Calculated properties

Compound  Space group  Case  Method  Calculated band gap [eV]  observed
AlGaSc2N4  P4/mmm  at a pressure of 5 GPa  M08-HX  4.8  -
LiAgRh4  Pmmm  shear strain of +2.4% between the [010] and [001] directions  HISS+SOC  0.0  -
ZnAu  P-3m1  3 + 3 superlattice  r2SCAN+SOC  0.0  ZnAu (CsCl type, Pm-3m): band gap 0 eV (a metal, no gap)
In4NP2Bi  P3m1  -  hybrid DFT (HSE06)  0.0  -
VAu3SSe3  R3m  -  DD-r2SCANH  1.3  -
Co4NbTa3Ge4  P-43m  -  SG4  1.2  -
NbSbP2O10  P4mm  +1.6% biaxial strain in the (001) plane  HISS+SOC  4.0  -
NaCl-type BaTe  -  under biaxial strain of +1.5% in the (001) plane  DFT-LDA  1.8  -
Ga2MgSiN4  I-42m  at a pressure of 9 GPa  evGW0@r2SCAN  5.1  -
HfNbMo2N4  P3m1  -  DFT-LDA  0.0  -
CdSrBaAs2  Cmc2_1  under biaxial strain of -2% in the (001) plane  hybrid DFT (HSE06)  1.2  -
Bi2CdSrCs2  P-4m2  in the unit cell of Cs2SrMgBi2  HSE12  0.8  -
Sn  Cmcm  -  hybrid DFT (HSE06)  0.3  Sn (α (gray tin), Fd-3m): band gap 0.0 eV (zero-gap)
NbRhSn  F-43m  -0.75% uniaxial strain along [111]  r2SCANh  1.4  -
Sc2Sr3O5S  P4/mmm  -  DFT-LDA  3.3  -
MgZnZr6O2  Fm-3m  -  hybrid DFT (HSE06)  0.0  -
Ti2WS5Te  P3m1  -  PBEsol+DMFT  0.0  -
Pb3Se4  Pbam  -  DFT-LDA  0.0  -
Ti2CaBaO6  R3  -  evGW0@PBEsol  5.8  -
BeAg2TiSe4  I-42m  on the lattice of BeAg2TiS4  PBEsol+U  1.0  -
HfV2N3  P-6m2  -  hybrid DFT (HSE06)  0.0  -
RhNbTa2  P4/mmm  -  hybrid DFT (HSE06)  0.0  -
Pb2CdSnTe4  R3m  +1% uniaxial strain along [0001]  hybrid DFT (HSE06)  0.5  -
Ir2CoScB2  Cccm  under biaxial strain of +1% in the (010) plane  DFT (PBEsol)  0.0  -